## hexagonal TaTcSi (space group P-62m, No. 189)
r2SCAN meta-GGA results
states at the Fermi level per eV per atom of its element (Ta 5d): 0.90
states at the Fermi level per eV per atom of its element (Tc 4d): 0.93
states at the Fermi level per eV per atom of its element (Si 3p): 0.11

## Sc2FePd (space group P4/mmm)
r2SCAN meta-GGA results
states at the Fermi level per eV per atom of its element (Sc 3d): 0.57
states at the Fermi level per eV per atom of its element (Fe 3d): 1.71
states at the Fermi level per eV per atom of its element (Pd 4d): 0.12

## hexagonal Sc₃CuAl₃Ge₂ (space group P-62m, No. 189)
r2SCAN meta-GGA results
states at the Fermi level per eV per atom of its element (Sc 3d): 0.73
states at the Fermi level per eV per atom of its element (Cu 3d): 0.14
states at the Fermi level per eV per atom of its element (Al 3p): 0.21
states at the Fermi level per eV per atom of its element (Ge 4s): 0.020
states at the Fermi level per eV per atom of its element (Ge 4p): 0.22

## cubic AgNiCo₄S₈ (space group F-43m, No. 216)
r2SCAN meta-GGA results
states at the Fermi level per eV per atom of its element (Ag 4d): 0.11
states at the Fermi level per eV per atom of its element (Ni 3d): 1.23
states at the Fermi level per eV per atom of its element (Co 3d): 0.32
states at the Fermi level per eV per atom of its element (S 3p): 0.25

## orthorhombic Y₄Ge₇ (space group C222₁, No. 20)
r2SCAN meta-GGA results
states at the Fermi level per eV per atom of its element (Y 4d): 0.42
states at the Fermi level per eV per atom of its element (Ge 4s): 0.042
states at the Fermi level per eV per atom of its element (Ge 4p): 0.15

## orthorhombic Y₇AlS₅ (space group Cmcm, No. 63)
r2SCAN meta-GGA results
states at the Fermi level per eV per atom of its element (Y 4d): 0.84
states at the Fermi level per eV per atom of its element (Al 3p): 0.22
states at the Fermi level per eV per atom of its element (S 3p): 0.064

## ZrRhIn5 (space group P4/mmm)
r2SCAN meta-GGA results
states at the Fermi level per eV per atom of its element (Zr 4d): 0.83
states at the Fermi level per eV per atom of its element (Rh 4d): 0.32
states at the Fermi level per eV per atom of its element (In 5s): 0.062
states at the Fermi level per eV per atom of its element (In 5p): 0.19

## orthorhombic Ru₆AlSi₅ (space group Immm, No. 71)
r2SCAN meta-GGA results
states at the Fermi level per eV per atom of its element (Ru 4d): 0.16
states at the Fermi level per eV per atom of its element (Al 3p): 0.069
states at the Fermi level per eV per atom of its element (Si 3p): 0.069

## tetragonal La₂MgRh₃Ge₄ (space group P-4m2, No. 115)
r2SCAN meta-GGA results
states at the Fermi level per eV per atom of its element (La 5d): 0.67
states at the Fermi level per eV per atom of its element (La 4f): 0.091
states at the Fermi level per eV per atom of its element (Rh 4d): 0.67
states at the Fermi level per eV per atom of its element (Ge 4s): 0.026
states at the Fermi level per eV per atom of its element (Ge 4p): 0.49

## Ca5Ag3 (space group P63/mcm)
r2SCAN meta-GGA results
states at the Fermi level per eV per atom of its element (Ca 3d): 0.49
states at the Fermi level per eV per atom of its element (Ag 4d): 0.024

## monoclinic Sr₃Au₂As₄ (space group C2/m, No. 12)
r2SCAN+rVV10 results
states at the Fermi level per eV per atom of its element (Sr 4d): 0.036
states at the Fermi level per eV per atom of its element (Au 5d): 0.026
states at the Fermi level per eV per atom of its element (As 4s): 0.016
states at the Fermi level per eV per atom of its element (As 4p): 0.12

## Ca3PdN (space group Pm-3m)
r2SCAN meta-GGA results
states at the Fermi level per eV per atom of its element (Ca 3d): 0.37
states at the Fermi level per eV per atom of its element (Pd 4d): 0.061
states at the Fermi level per eV per atom of its element (N 2p): 0.15